Computed values

vdW-DF-cx run on TaTe₃ (space group P2₁/m, no. 11), neutral V_Ta (site 1 of 2), Ta-rich case, periodic cell with 32 atoms (remark: doubtful: it includes the strain energy of another functional's geometry) finished: formation energy = 2.37 eV
DFT (r2SCAN) run on Sr₉In₃O₂ (space group P3̄m1, no. 164), neutral V_In (site 1 of 2), pure-element reservoirs, 28-atom supercell finished: formation energy = 2.08 eV
AM05 run on ordered PbS₀.₂₅Se₀.₂₅Te₀.₅ (space group R3̄m, no. 166), neutral V_Se, pure-element reservoirs, 32-atom supercell (remark: doubtful: it includes the strain energy of another functional's geometry) finished: formation energy = 2.50 eV
SevenNet-0 (machine-learned potential) run on ScAl₂N₃ (space group P3m1, no. 156), neutral V_Al (site 2 of 4), pure-element reservoirs, 48-atom supercell finished: formation energy = 8.38 eV